First-principles data

monoclinic Pd2Rb2S4U [C2/m] by DFT-r2SCAN -> Pd 4d PDOS at EF (states/eV/Pd atom) 0.37, U 6d PDOS at EF (states/eV/U atom) 0.067, U 5f PDOS at EF (states/eV/U atom) 0.50, S 3p PDOS at EF (states/eV/S atom) 0.14
tetragonal IrLaTi [P4/nmm] by DFT-r2SCAN -> La 5d PDOS at EF (states/eV/La atom) 1.38, La 4f PDOS at EF (states/eV/La atom) 0.14, Ti 3d PDOS at EF (states/eV/Ti atom) 1.30, Ir 5d PDOS at EF (states/eV/Ir atom) 0.33
trigonal Br3I4Nb3Se [P3m1] by r²SCAN+rVV10 -> energy offset between the first and second valence bands 0.00 eV
TaMn4Ir [F-43m] by DFT-r2SCAN -> largest spin magnetic moment in an atom-centered sphere 2.84 Bohr magnetons, energy by which the best altermagnetic configuration is favored over the best non-altermagnetic one -11 meV per magnetic atom